Computed values

Formula, Symmetry, System, Theory, Strain energy per atom [meV per atom], Shearing stress (τ) [GPa]
GaAlAsSb, R3m, +1.5% shear strain between [1-100] and [11-20], PBEsol, 0.688, 0.574